formula  space group  case  method  theoretical band gap [eV]  experimental value
2H-S2Sn  P-3m1, trigonal  under biaxial strain of -1.2% in the (0001) plane  HSE06 hybrid DFT  2.16  unstrained S2Sn (CdI2 type, P-3m1): band gap = 2.22 eV (single crystal, 300 K, indirect, allowed transitions, optical absorption)
Ga2S4Zn  Ama2, orthorhombic  -  PBE0  3.41  -
Ga4SSe3  P3m1, trigonal  -  HSE06@PBE  1.67  -
C2CrNb  P4/mmm, tetragonal  -  DFT (PBEsol)  0.00  -